[DFT-r2SCAN] GaAs [F-43m], interstitial Zn at the Ga core of the 90° Shockley partial, Burgers vector 1/6⟨112⟩, line along ⟨110⟩, glide plane (111), core structure: glide set, with the double-period reconstruction, one defect per 16.0 Å of line (remark: this method missed its lab check in Si): binding energy to the dislocation (positive if they attract, charge 0) = 1.30 eV
[DFT-PBEsol] Rh [Fm-3m], Ni on Rh's site at the 1/2⟨110⟩ 60° dislocation, 1/2⟨110⟩(111) slip system, dislocation line along ⟨110⟩, one defect every 8.0 Å along the dislocation (remark: the same calculation in r2SCAN missed its lab check in other metals): binding energy to the dislocation (positive if they attract) = 0.41 eV